Computed values

| Compound | System | Method | Remark | Result |
|---|---|---|---|---|
| N-for-O substitution in amorphous Ga-Zn oxide with 1 Ga to every 2 Zn | on a fourfold-coordinated O site with Zn neighbors at 1.90, 1.92, 1.95 and 2.04 Å in the defect-free host | HSE06 | a learned potential made the glass; not checked against measurements, and a related check on crystals missed; the RPA puts such levels lower in energy; one site in one model | (−1/+1) transition level below the conduction band 1.37 eV |
| interstitial O in amorphous In-Ga-Zn oxide (In:Ga:Zn = 5:1:6) | at a site where it rests at charge 0 as a peroxide ion, with O bonded to In at 2.24 Å, In at 2.31 Å, Zn at 2.42 Å, and O bonded to In at 2.20 Å, In at 2.31 Å, In at 2.35 Å | HISS | a learned potential made the glass; not checked against measurements, and a related check on crystals missed; a single hole may be bound too weakly; one site in one model | (−1/0) acceptor level below the conduction band 0.24 eV; (−2/−1) double acceptor level below the conduction band 1.59 eV; (−1/0) acceptor level above the valence band 2.83 eV; (−2/−1) double acceptor level above the valence band 1.48 eV |
| oxygen vacancy, amorphous InGaZnO₄, 270 K/ps cooling | site-averaged value | DD-PBE0 | a learned potential made the glass; not checked against measurements; some of its traps are shallow in r2SCAN, and may ionise in a larger cell | (0/+2) transition level below the conduction band 0.30 eV; +2/0 defect level depth below the conduction band edge (positive = below EC), after any hop to a lower-energy site in each charge state 0.24 eV; E_CBM − E(+2/0) with both charge states at the same site 0.45 eV |
| V_O defect in amorphous In-Ga-Zn oxide, In/Ga/Zn = 10/1/1 | sample #7, 177 atoms | DD-PBE0 | a learned potential made the glass; not checked against measurements | trap depth below EC of the (+2/0) level, with the energetically preferred site taken for each charge -0.11 eV |
| B-site oxygen with a neighboring hydrogen adatom in a substrate-free single layer of h-BN | - | rev-vdW-DF2 | the same atoms are lower as another defect; the conduction band edge is a weakly bound state; such values missed their lab check | (0/+1) donor level below the conduction band 4.91 eV; (−1/0) acceptor level below the conduction band 1.08 eV |
| substitutional N at the O site in a-InGaZnO with In:Ga:Zn = 2:1:1 | first shell of the O site before the defect is introduced: Ga at 1.87 Å, In at 2.10 and 2.25 Å | HSE06 (relaxed in HSE06) | a learned potential made the glass; not checked against measurements, and a related check on crystals missed; the RPA puts such levels lower in energy; one site in one model | (−1/+1) transition level below the conduction band 0.62 eV |
| F on O's site in amorphous In-Ga-Zn oxide (In:Ga:Zn = 5:1:3) | at an O site originally bonded to Zn at 2.10 Å, In at 2.10 Å, In at 2.12 Å, In at 2.33 Å | HISS | a learned potential made the glass; not checked against measurements; one site in one model; the ion has left its site, so it's more like an interstitial near a neutral vacancy | (−1/+1) transition level below the conduction band -0.50 eV |
| N-for-O substitution in amorphous In-Ga oxide with 1 In to every 1 Ga | average over 7 sites with 1 In and 2 Ga in the first shell of the replaced oxygen | HSE06 | a learned potential made the glass; not checked against measurements, and a related check on crystals missed; the RPA puts such levels lower in energy | (−1/+1) transition level below the conduction band 0.69 eV |
| H interstitial in amorphous In-Zn-O (In:Zn = 2:1) | site-averaged value | HSE06 | a learned potential made the glass; not checked against measurements; the RPA puts such levels lower in energy; some of its traps are shallow in r2SCAN, and may ionise in a larger cell | (−1/+1) transition level below the conduction band -1.03 eV; +1/-1 defect level depth below the conduction band edge (positive = below EC), after any hop to a lower-energy site in each charge state -1.04 eV; level depth EC − ε(+1/-1) with charge -1 limited to the hydride form -1.35 eV |
| interstitial O₂ molecule in amorphous In-Ga-Zn oxide (In:Ga:Zn = 1:3:2) | site by a void, relaxed structure for q = 0: triplet O₂, zero metal coordination on each O | r2SCAN | a learned potential made the glass; not checked against measurements, and a related check on crystals missed; one site in one model | (−2/0) transition level below the conduction band 0.69 eV; (−1/0) acceptor level below the conduction band 0.41 eV; (−2/−1) double acceptor level below the conduction band 0.96 eV |
| chlorine incorporated in place of oxygen in the amorphous Ga₂O₃ network | 3-fold O site, pre-defect bonds to Ga of 1.81/1.87/1.92 Å | HISS | a learned potential made the glass; not checked against measurements; one site in one model | (−1/+1) transition level below the conduction band 0.38 eV |
| hydrogen interstitial defect in amorphous In-Ga-Zn oxide of metal composition In:Ga:Zn = 3:1:1 | sample #3, 168 atoms | r2SCAN | a learned potential made the glass; not checked against measurements; the RPA puts such levels lower in energy; the trap may ionise in a larger cell | trap depth below EC of the (+1/-1) level, with the energetically preferred site taken for each charge -0.82 eV |
| N-for-O substitution in amorphous In-Ga oxide with 1 In to every 2 Ga | first shell of the O site before the defect is introduced: Ga at 1.78 Å, In at 2.05 and 2.12 Å | HSE06 (relaxed in HSE06) | a learned potential made the glass; not checked against measurements, and a related check on crystals missed; one site in one model | (−1/0) acceptor level below the conduction band 0.44 eV; (−1/0) acceptor level above the valence band 2.41 eV |
| N-for-O substitution in amorphous Ga-Zn oxide with 1 Ga to every 5 Zn | O site with Ga–O = 1.87 Å and Zn–O = 2.02, 2.03, 2.12 Å before defect formation | DD-PBE0 | a learned potential made the glass; not checked against measurements, and a related check on crystals missed; a single hole may be bound too weakly; one site in one model | (0/+1) donor level below the conduction band 1.79 eV; (−1/0) acceptor level below the conduction band 1.51 eV; (0/+1) donor level above the valence band 1.80 eV; (−1/0) acceptor level above the valence band 2.09 eV |
| N on O's site in amorphous In-Zn oxide (In:Zn = 1:1) | at an O site originally bonded to Zn at 1.92 Å, Zn at 1.96 Å, Zn at 2.04 Å, In at 2.21 Å | r2SCAN | a learned potential made the glass; not checked against measurements, and a related check on crystals missed; the RPA puts such levels lower in energy; one site in one model; includes a lasting rearrangement of the glass; in a larger cell the conduction band may take its electrons | (−1/+1) transition level below the conduction band 0.03 eV |
| N-for-O substitution in amorphous Ga-Zn oxide with 5 Ga to every 1 Zn | 3-fold O site, pre-defect bonds to Ga of 1.82/1.84/1.95 Å | r2SCAN | a learned potential made the glass; not checked against measurements, and a related check on crystals missed; a single hole may be bound too weakly; one site in one model; may include the glass's own relaxation; includes a lasting rearrangement of the glass | (0/+1) donor level below the conduction band 0.21 eV; (0/+1) donor level above the valence band 1.90 eV |